We ran TASK on C₄H₁₂I₄N₂ in P1̄ (pressurized to 3 GPa) (remark: doubtful) and found that its mean electron effective mass is 1.91 electron masses.
We ran optB86b-vdW on HgZn₂S₂Te in I4̄m2 and found that its mean electron effective mass is 0.05 electron masses.
We ran r2SCAN on Pb4SSeTe2 in Imma and found that its mean electron effective mass is 0.15 electron masses.
When KBaP in F-43m (+2.4% biaxial strain in the (110) plane) is calculated with r2SCAN, the mean electron effective mass is 0.27 electron masses.